Task: estimate the PET-OMat-S (machine-learned potential) result for Ba$_3$Mg$_2$Cu$_2$As$_4$ (P$\bar{3}$m1, #164) (remark: without LO-TO splitting).
Answer: highest Γ-point phonon frequency 278 cm-1

Q: What does SevenNet-0 (machine-learned potential) give for Sn$_2$AsSe (R$\bar{3}$m, #166) (remark: without LO-TO splitting)?
A: The highest Γ-point phonon frequency is 127 cm-1.

Q: What does PET-MAD-S 1.6 (machine-learned potential) give for A15 Ti$_3$Sb (remark: without LO-TO splitting)?
A: The highest Γ-point phonon frequency is 303 cm-1.

Q: What does DFT-r2SCAN give for Sc$_2$Zn$_2$AsSbO$_2$ (P4mm, #99)?
A: The average volume per atom is 16.6 Å3/atom.